First-principles data

| formula | space group | method | formation energy [eV/atom] |
|---|---|---|---|
| Bi₃(TeO₆)(BO₃) | P6₃ | r2SCAN, corrected for spin-orbit coupling | -1.4 |
| Na₂ZnSn₂S₆ | Fdd2 | B3LYP | -0.8 |